We ran r²SCAN-L on monoclinic InBiS2 in C2/m, No. 12 (at 3 gigapascals) and found that its density of states N(E) averaged over approximately EF ± 0.2 eV is 0.131 states/eV per atom.
We ran DFT-PBEsol on hexagonal LaZnP in P6_3/mmc, No. 194 (remark: doubtful) and found that its density of states N(E) averaged over approximately EF ± 0.2 eV is 0.245 states/eV per atom.
We ran PBEsol+SOC on cubic RhSn2 in Fm-3m, No. 225 and found that its density of states N(E) averaged over approximately EF ± 0.2 eV is 0.390 states/eV per atom and its mean Fermi velocity ⟨vF⟩ is 7.760 10⁵ m/s.
We ran DFT-r2SCAN on Sc6MgZnN2 in R32 (remark: doubtful: the average over energy may be far from the value at the Fermi level itself, and can even change the other way) and found that its density of states N(E) averaged over approximately EF ± 0.2 eV is 0.629 states/eV per atom.
When cubic Sr2Au6Pb in Fm-3m, No. 225 is calculated with MS1, the density of states N(E) averaged over approximately EF ± 0.2 eV is 0.307 states/eV per atom.
We ran DFT-PBEsol on Mg2Pt2ZnIn in P-4m2 (at 4 GPa) and found that its density of states N(E) averaged over approximately EF ± 0.2 eV is 0.407 states/eV per atom.
We ran DFT-r2SCAN on monoclinic TiNiAl6 in C2/m, No. 12 and found that its density of states N(E) averaged over approximately EF ± 0.2 eV is 0.372 states/eV per atom.
We ran DFT-PBEsol on Ga3AlN2As2 in Pm (+2% biaxial strain in the (001) plane) and found that its density of states N(E) averaged over approximately EF ± 0.2 eV is 0.037 states/eV per atom, its energy relative to the unstrained structure is 7.174 meV/atom and its mean biaxial stress (tension positive) is 3.584 GPa.